First-principles data

Q: What does PBEsol ΔSCF on r2SCAN+rVV10 geometries give for a surface Al atom (bonded to 3 N, and to F of the adsorbate; 0.1 Å above the adsorbate-free surface's top heavy atom; one of 2 alike) beside reacted BF3 (split into BF2 (on Al and N) and F (on Al)) on bare AlN(10-10) surface (adsorption density 1.08 nm⁻²) (remark: its lab check passed, but had no case like this; other products may be lower)?
A: The ΔBE(Al 2p3/2) vs. the substrate peak is 0.87 eV.

Task: estimate the PBEsol ΔSCF on r2SCAN+rVV10 geometries result for a surface Al atom (bonded to 5 O; 1.7 Å below the adsorbate-free surface's top heavy atom) beside the adsorbed product of the step WF5* → WF4* + F* (earlier: WF6 dissociates at its bond to F) on clean (0001) face of Al2O3 in the alpha phase (adsorption density 0.73 nm⁻²) (remark: its lab check passed, but had no case like this; the product may have lower forms).
Answer: ΔBE(Al 2p3/2) vs. the substrate peak 0.84 eV

Task: estimate the r2SCAN ΔSCF on r2SCAN+rVV10 geometries result for an Al atom (bonded to 3 Cl, and to O of the surface) of intact adsorbed AlCl3 on low quartz SiO2(10-10) with 7.6 vicinal hydroxyls per nm² (adsorption density 0.76 nm⁻²) (remark: not checked against measurements).
Answer: aluminum 2p3/2 core-electron binding energy shift (ΔCEBE) from Al bonded to 3 Cl in gaseous AlCl3 -1.63 eV, initial-state term of ΔE_B(Al 2p3/2) relative to Al attached to 3 Cl in AlCl3 gas -0.85 eV and final-state component ΔE_final of the Al 2p3/2 shift from Al bonded to 3 Cl in AlCl3 gas -0.78 eV

Task: estimate the PBEsol ΔSCF on r2SCAN+rVV10 geometries result for an Al atom (in C2H6Al; bonded to 2 C, and to 2 O of the surface) of the adsorbed product of the step O-H* + AlMe3 → O-AlMe2* + CH4 on Ge(100)-2×1 surface saturated with H–Ge–Ge–OH dimers, all oriented the same way within a row (adsorption density 0.78 nm⁻²) (remark: not checked against measurements; the product may have lower forms).
Answer: Al 2p3/2 binding energy shift relative to Al bonded to 3 C in gas-phase trimethylaluminum -2.08 eV